{"formula": "Fr2TlGaCl6", "sg": "Fm-3m", "case": "constrained to the Fr2TlInCl6 lattice", "xc": "PBE0-1/3", "theoretical band gap [eV]": 5.2}
{"formula": "LaY2Cu3O6", "sg": "C2/m", "xc": "HSE06", "density [g/cm³]": 5.151, "mean distance to the nearest neighbour [Å]": 1.949, "lattice constant a [Å]": 6.275, "lattice constant b [Å]": 10.87, "lattice constant c [Å]": 6.076, "β of the conventional cell [°]": 110.1}
{"formula": "PdNiSi", "sg": "P42/mmc", "xc": "PBEsol", "remark": "without LO-TO splitting", "highest zone-center phonon [cm⁻¹]": 409}
{"formula": "Ta2Nb7", "sg": "C2/m", "case": "+1% (100) biaxial strain", "xc": "r²SCAN+SOC", "density of states within about 0.2 eV of the Fermi level [states/eV per atom]": 1.397}
{"formula": "Rb2PBr5", "sg": "I4mm", "xc": "HSE06", "lowest optical phonon at the zone centre (negative if imaginary) [cm⁻¹]": 27.67}
{"formula": "In2AlGaSe4", "sg": "P1", "xc": "LDA", "volume [Å³ per atom]": 25}
{"formula": "beta-lead(IV) oxide", "case": "+0.75% strain applied along the [100] axis", "xc": "r²SCAN", "energy relative to the unstrained cell [meV/atom]": 0.150, "uniaxial stress, positive in tension [GPa]": 0.474}
{"formula": "YLuH4", "sg": "P4/nmm", "case": "(2+2) SL", "xc": "PBEsol", "phonon-limited resistivity at 300 K [μΩ cm]": 12}